DFT results

NaRbTa2S4 in P-3m1, No. 164 was studied in PET-MAD-S 1.6 (machine-learned potential), where its lowest Γ-point phonon frequency excluding acoustic modes (imaginary reported as negative) equals 41.22 1/cm, its average lattice thermal conductivity at 300 K equals 9.127 W/m·K, its lattice thermal conductivity perpendicular to the c axis at 300 K equals 12.43 W/m·K, its c-axis κ_lat at 300 K equals 2.512 W/m·K and its isotopically pure lattice thermal conductivity κ_pure at 300 K, averaged over x, y and z equals 9.301 W/m·K.
ZrTaAl in Imma, No. 74 was studied in GGA-PBEsol, where its lowest Γ-point phonon frequency excluding acoustic modes (imaginary reported as negative) equals 78.00 1/cm, its electron-phonon coupling strength λ equals 0.658 and its electron MFP at 300 K equals 2.563 nm.